DFT-r2SCAN gives HfTiCu3 (No. 129) a near-Fermi-level density of states (DOS, window half-width ≈ 0.2 eV) of 0.470 states/eV per atom.
DFT-r2SCAN gives tellurium-site phosphorus (site 1 of 3) in Pt3PdTe8 (No. 12) (substitution level 1/24) a cell length a of 10.86 Å, a lattice parameter b of 8.064 Å, a c lattice constant of 8.864 Å, an average distance from the impurity site to the 3 nearest atoms of 2.446 Å and a ΔV_atom/V_atom of -0.564 %.
DFT-r2SCAN predicts that a neutral La-on-Y antisite in La5Y3Sb8 (R-3m) (32-atom cell, from the pure elements) has a formation energy of -0.21 eV.
DFT-r2SCAN predicts that Co4Pt5 (I4/mmm) has a cell length a of 8.157 Å and a c lattice constant of 3.679 Å.
DFT-HSE06 predicts that sulfur-site nitrogen (next to 2 Mo and 1 W) in a sheet of WMoS2Se2 (substitution level 1/12) (remark: doubtful) has an ionization energy of 5.37 eV.
r²SCAN+rVV10 gives Ag substituting for Cu in NiAs-type SnCu (P63/mmc) (1 in 16) (remark: doubtful) a near-Fermi-level density of states (DOS, window half-width ≈ 0.4 eV) of 0.285 states/eV per atom.
DFT-r2SCAN gives neutral antisite calcium on the lanthanum sublattice (site 1 of 2) in CaLa5S8 (No. 82) (28-atom cell, chemical potentials of the pure elements) a formation energy of -0.10 eV.
DFT (LDA) predicts that tantalum-site rhenium in TaCo2 (No. 227) (substitution level 1/8) (remark: doubtful: it includes the strain energy of another functional's geometry) has a substitution energy of 0.52 eV.